Mn diffusion within the Σ5 symmetric tilt grain boundary with (310) boundary plane and [001] tilt axis in fcc Ir
functional: RPBE
remark: the same calculation in r2SCAN missed its lab check
migration energy of the Mn interstitial or interstitialcy along [1-30]: 1.18 eV